{"compound": "a-InGaZnO₄ (low density, 5.24 g/cc)", "system": "Zn atom (bonded to 4 O and 1 H; to 4 O without the defect; 1.84 Å from the defect) at an O vacancy holding one H (charge -1; as H on metal; the missing O was bonded to 1 In, 1 Ga and 1 Zn; nearest metals In at 1.5 Å, Ga at 1.7 Å, Zn at 1.9 Å, Zn at 3.4 Å and Zn at 3.4 Å)", "method": "DFT (r2SCAN)", "remark": "such values missed their lab check; a learned potential made the glass; metals trap two of the electrons, and in HSE06 such forms are almost never as stable as charge +1; the sign means little, as η is near 1", "quadrupole coupling C_Q of ⁶⁷Zn [MHz]": -25.4, "field-gradient asymmetry η": 0.90}